Calculated properties

- SiO2 on Si(001) (model 2), Si dangling bond (backed by three O) (charge +1; 1.5 Å into the amorphous SiO2 from the interface; nearest its centre are Si at 0.0 Å, O at 1.6 Å and O at 1.6 Å) in a stack: PBEsol on HSE06 geometries (remark: atoms' shifts narrowly missed their lab check; one small model of the interface) defect-induced Si 2p core-level binding-energy shift without final-state effects, for an individual atom 3.7 Å from the defect centre 0.45 eV, defect-induced Si 2p core-level binding-energy shift without final-state effects, for an individual atom 3.9 Å from the defect centre 0.20 eV